GW (G₀W₀@PBE) predicts that InAl2GaO6 (R3) has a calculated energy band gap of 4.83 eV. r²SCAN predicts that a (1 0 0)-oriented surface of tetragonal PdNiGe (P4/nmm, tetragonal) (9.0 Å film) (remark: doubtful: it includes the strain energy of another functional's geometry) has a surface energy γ of 1.64 J/m2. PET-MAD-S 1.6 (machine-learned potential) gives rhombohedral WSTe (R3m, rhombohedral) (remark: doubtful: it includes the strain energy of another functional's geometry) an enthalpy of formation of -0.42 eV/atom. PBEsol+U gives a (10-11)-oriented surface of hexagonal TiO2 (P6_222, hexagonal) (7.8 Å film) a calculated energy band gap of 3.56 eV. Measurements on bulk TiO2 (phase not stated) find a band gap of 3.05 eV (at T above 800 K). PBE+D3 gives an isolated sheet of tetragonal CuSnO2 (P4mm, tetragonal) (1 layer) (remark: doubtful) a work function Φ of 5.31 eV. PBE gives a (0 0 1)-oriented surface of tetragonal ZrTiO4 (I4_1/a, tetragonal) (10.4 Å film) an IP of 7.34 eV. PBEsol predicts that orthorhombic Hf4Sc2FeSb2 (Amm2, orthorhombic) has an electronic density of states near the Fermi level (within about 0.4 eV) of 0.858 states/eV per atom and a mixing energy relative to Sc6FeSb2 and Hf6FeSb2 in the P-62m structure of 62.92 meV/atom. vdW-DF-cx gives an isolated sheet of trigonal HfZrTiSe6 (P312, trigonal) (2 layers) (remark: doubtful) an electronic density of states near the Fermi level (within about 0.2 eV) of 0.093 states/eV per atom. PBEsol predicts that InAlN2 (P3m1) has a unit-cell parameter a of 3.311 Å, a cell length c of 21.75 Å, a ρ of 5.462 g cm⁻³, a mean distance to the closest neighbouring atom of 1.963 Å and a mean N–neighbor distance (4 nearest neighbors) of 2.036 Å. MACE-MPA-0 (machine-learned potential) gives tetragonal BaCaH4Ge2O8 (I-4, tetragonal) an enthalpy of formation of -1.96 eV/atom. r2SCAN+rVV10 gives In4AlGaN6 (Cm) an average electron effective mass of 0.10 m_e. PBE gives the (010) surface of Ta2O5 (Pmmn) (6.5 Å film) an IP of 5.58 eV. AM05 gives rhombohedral Mg2TiGeO6 (R3, rhombohedral) an average electron effective mass of 1.35 m_e. PBE+D3(BJ) predicts that ZnGeS3 (R3c) has an enthalpy of formation of -0.40 eV/atom. PBE gives K substituting for Ba in BaMg2Bi2 (P-3m1) (1 in 6) a unit-cell parameter a of 4.901 Å, a cell length c of 8.346 Å, an average of the 6 shortest interatomic distances from the doping site of 3.594 Å and a volume change per atom of -0.120 %. PBEsol+D3(BJ) predicts that a C-on-N substitution (site 4 of 4) in rhombohedral GeSi2N4 (R3m, rhombohedral) (1 in 16) (remark: doubtful) has a cell spin magnetic moment of 0.360 μB and a maximum atom-resolved spin moment of 0.074 μB.